DFT results

At the r²SCAN level, Mn2 Nb4 Si5 in Ibam shows an average Bader charge of Nb of 0.89 e, an average Bader charge of Mn of 0.30 e and an average Bader charge of Si of -0.83 e.
According to r²SCAN, Ge4 Ir3 Pt1 Sr2 in P-4m2 has an average Bader charge of Sr of 1.41 e, an average Bader charge of Ir of -1.08 e, an average Bader charge of Pt of -0.82 e and an average Bader charge of Ge of 0.31 e.